First-principles data

A surface Mo atom (bonded to H, O and 10 Mo, and to Br of the adsorbate; 1.1 Å below the adsorbate-free surface's top heavy atom) beside reacted HBr (split into Br (on Mo) and H (on Mo)) on 0.5 ML O(3-fold hollow)/Mo(110)-(2×1) (coverage 0.89 per nm²) was studied in r2SCAN on r2SCAN+rVV10 geometries (remark: other products may be lower), where its net Bader charge of the molybdenum atom in the ground state equals 0.60 e and its Bader charge of Mo with the core hole (hole charge included) equals 0.15 e.